Q: What does mBEEF give for trigonal SnTiHfBa<sub>3</sub>O<sub>9</sub> (P3m1)?
A: The formation energy referenced to the P-3m1 phases of Ba<sub>3</sub>HfSn<sub>2</sub>O<sub>9</sub> and Ba<sub>3</sub>HfTi<sub>2</sub>O<sub>9</sub> is -0.673 meV per atom.